| Crystal | Case | Theory | Remark | Free-surface segregation energy from a substitutional site in bulk WSi2 (negative if bound) (solute left where the cleavage finds it) [eV] |
|---|---|---|---|---|
| S substitutional for Si at the C11b WSi2 (211) twin boundary | solute concentration at the boundary of 1 atom/0.85 nm² | r2SCAN | not checked against measurements | -3.13 |